First-principles data

At the transition-state theory on optB88-vdW//r²SCAN+rVV10 (no better than guessing on published processes) level, the initial uptake of tricarbonyl(cycloheptatriene)molybdenum after the inhibitor acetic acid (100 Pa; a full layer wherever it stays) on bare W(110) versus amorphous Si3N4 with 4.3 NH2 and 4.3 NH per nm² (precursor at 10 Pa) (remark: r2SCAN+rVV10 missed its lab check on sticking probabilities; first steps on ideal surfaces, not a film's selectivity; one patch of a glass that a learned potential made; the slab has a lower form; this approach missed its lab check on selectivity; uptake on Si3N4 is rough; uptake on W(110) is rough) shows a log10 of the uptake rate on W(110) over that on Si3N4 (150 °C) of -3.9, a log10 of the uptake rate on W(110) over that on Si3N4 (250 °C) of -3.9 and a log10 of the uptake rate on W(110) over that on Si3N4 (350 °C) of -3.8.